1. Mn2AlO2(PO4) (C2): r2SCAN+U volume 11.9 Å³/atom
2. Li2Y2CdTe5 (R3m): DFT-HSE06 volume 31.2 Å³/atom
3. Li3PdSi (P2_13): r2SCAN+rVV10 volume 14.1 Å³/atom
4. RuTcCl6 (P-31m): r2SCAN+rVV10 volume 23.5 Å³/atom